formula & method & E$_{surf}$ [J m-2] \\
\hline
(131)-oriented CrB-type niobium monoboride surface & DFT-r2SCAN & 3.34 \\